First-principles data

crystal & symmetry & functional & LTC in the direction of easiest heat flow at 300 K from the phonon Boltzmann equation at the r2SCAN level [W m-1 K-1] \\
\hline
AlSiP & #160 & r2SCAN meta-GGA & 89.92 \\
NaBC & #194 & r2SCAN meta-GGA & 114.59 \\